DFT results

bare Cu(111), reaction Ru(EtCp)2 → C14H17Ru* + H* (by C-H scission; Ru(EtCp)2 = bis(ethylcyclopentadienyl)ruthenium) at a full inhibitor layer of butyl(dimethylamino)dimethylsilane (bound by SiMe2(nBu)(NMe2) → SiC8H20N* + ½ H2; 1.3 per nm²), less one molecule per cell,, 1.48 nm² cell, gas at 10 Pa | transition-state theory on rev-vdW-DF2//r2SCAN+rVV10 (remark: not checked against measurements; an unconfirmed saddle; the inhibitors move aside, over an unknown barrier; with estimated vibrations) | Arrhenius activation energy for reaction from the adsorbed state (250 °C): 1.49 eV | log10 of the forward rate constant from the adsorbed state (s⁻¹) at 250 °C: -0.5 | log k$_b$ (base 10, backward reaction, s⁻¹) at 250 °C: 8.8 | log10 of the reactive uptake coefficient at 250 °C: -10.7
bare TiN(100), reaction SiMe2(C2H4CF3)(NMe2) → SiMe2(C2H4CF3)* + NMe2* (SiMe2(C2H4CF3)(NMe2) = (dimethylamino)dimethyl(3,3,3-trifluoropropyl)silane), 1.16 nm² cell, gas at 10 Pa | transition-state theory on rev-vdW-DF2//r2SCAN+rVV10 (remark: this method missed its lab check on sticking probabilities; with estimated vibrations) | log10 of the forward rate constant from the adsorbed state (s⁻¹) at 250 °C: 1.4
amorphous HfO$_2$ with 6.7×10¹⁴ OH/cm², reaction [C5H7O2]* + MoCl5 → Cl* + [C5H7O2]MoCl4* at a full inhibitor layer of acetylacetone (enol) (bound by Hacac + OH* → C5H7O2* + H2O; 3.3 per nm²), surface cell area 1.19 nm² | r2SCAN+rVV10 (remark: one patch of a glass that a learned potential made) | reacting Mo-O distance at the transition state: 2.08 Å | reacting Cl-Hf distance at the transition state: 3.03 Å | reacting Mo-Cl distance at the transition state: 3.38 Å
amorphous SiO$_2$ with 4.1×10¹⁴ OH/cm², tricarbonyl(trimethylenemethane)ruthenium adsorbed on a full inhibitor layer of octylphosphonic acid (bound by OctPO3H2 + OH* → PC8H18O3* + H2O; 4.1 per nm²), less one molecule per cell,, surface cell area 1.45 nm² | transition-state theory on HSE06-D3(BJ)//r2SCAN+rVV10 (remark: not checked against measurements; one patch of a glass that a learned potential made; the reference layer relaxed to a lower form; the slab has a lower form; with estimated vibrations) | base-10 logarithm of the rate constant for desorption of the intact molecule in s⁻¹ at 150 °C: 12.4
Ru(0001) (clean surface), tricarbonyl(trimethylenemethane)ruthenium adsorbed on a full inhibitor layer of 1-octanethiol (bound by OctSH → C8H17S* + ½ H2; 5.7 per nm²), surface cell area 1.57 nm² | r2SCAN+rVV10 (remark: not checked against measurements) | molecular adsorption energy, E(surface + molecule) − E(surface) − E(molecule): -0.32 eV
amorphous Al2O3 with 7.2 OH per nm², reaction O-H* + MoCl5 → O-MoCl4* + HCl at a full inhibitor layer of octylphosphonic acid (bound by OctPO3H2 → OctPO3H2*; 4.5 per nm²), less one molecule per cell,, 1.11 nm² cell | rev-vdW-DF2//r2SCAN+rVV10 (remark: not checked against measurements; a product has no bond to the surface, and might desorb; a surface atom is drawn up, over an unknown barrier; one patch of a glass that a learned potential made; the reference layer relaxed to a lower form; the slab has a lower form) | net reaction energy with reactants and products at infinite separation: -0.47 eV
W(110) (clean surface), reaction C5H7N2* + H2 → IMe + H* at a full inhibitor layer of 1,3-dimethylimidazol-2-ylidene (bound by IMe → C5H7N2* + ½ H2; 3.4 per nm²), 1.48 nm² slab cell, gas phase at 10 Pa | transition-state theory on optB88-vdW//r2SCAN+rVV10 (remark: r2SCAN+rVV10 missed its lab check on layers' densities and losses) | Arrhenius-form activation energy for release of the gaseous product from the surface at 250 °C: 1.78 eV | log10 of the desorption rate constant of the gaseous product in s⁻¹ at 250 °C: 1.8
a-Si$_3$N$_4$ with an areal density of 4.3 per nm² for NH$_2$ and 4.3 per nm² for NH, bis(1-dimethylamino-2-propoxo)nickel adsorbed, surface cell area 2.33 nm² | HSE06-D3(BJ)//r2SCAN+rVV10 (remark: not checked against measurements; a lower, reacted state exists; one patch of a glass that a learned potential made; the slab has a lower form) | molecular adsorption energy, E(surface + molecule) − E(surface) − E(molecule): -1.30 eV
silicon (100)-(2×1) surface in which every dimer carries one OH group and one hydrogen atom (OH always on the same side of the row), reaction Si-H* + Ru(tmm)(CO)3 → Si-Ru(CO)3(tmm·H)* (Ru(tmm)(CO)3 = tricarbonyl(trimethylenemethane)ruthenium) at a full inhibitor layer of (dimethylamino)trimethylsilane (bound by SiMe3(NMe2) + H* → SiC3H9* + C2H7N; 3.4 per nm²), less one molecule per cell,, 1.18 nm² slab cell, gas phase at 10 Pa | transition-state theory on HSE06-D3(BJ)//r2SCAN+rVV10 (remark: not checked against measurements; with estimated vibrations) | log10 of the forward rate constant from the adsorbed state (s⁻¹) at 250 °C: -16.3
Mo(110) surface covered by half a monolayer of oxygen on triply coordinated sites in a (2×1) pattern, bis(cyclopentadienyl)ruthenium adsorbed, surface cell area 1.12 nm² | transition-state theory on r2SCAN+rVV10 (remark: not checked against measurements) | E$_a$(molecular desorption, 250 °C) in the Arrhenius rate law: 0.73 eV | log10(ν$_{des}$ / s⁻¹) for desorption of the intact molecule at 250 °C: 16.2 | base-10 logarithm of the rate constant for desorption of the intact molecule in s⁻¹ at 150 °C: 7.4 | base-10 logarithm of the rate constant for desorption of the intact molecule in s⁻¹ at 250 °C: 9.1 | base-10 logarithm of the rate constant for desorption of the intact molecule in s⁻¹ at 350 °C: 10.2 | base-10 logarithm of the rate constant for desorption of the intact molecule in s⁻¹ at 450 °C: 11.0
H/Si$_{0.5}$Ge$_{0.5}$(100)-(2×1) (two H per dimer, one on each atom), reaction Ge-H* + Hf(NEtMe)4 → Ge-Hf(NEtMe)3* + HNEtMe (Hf(NEtMe)4 = tetrakis(ethylmethylamido)hafnium), surface cell area 1.22 nm² | HSE06-D3(BJ)//r2SCAN+rVV10 (remark: r2SCAN+rVV10 missed its lab check on barriers; crowded by its periodic images; one random arrangement of the alloy) | activation barrier relative to the adsorbed state: 0.34 eV | TS energy relative to separated reactants: -0.68 eV